Computed values

Compound	Space group	Case	Method	Ionization energy [eV]
Gd3CuO6	P-1	(110) surface, 8.8 Å film	r²SCAN	5.7
orthorhombic BaMgS2	Pnma	(100) slab, 10.7 Å thick film	r²SCAN+SOC	5.3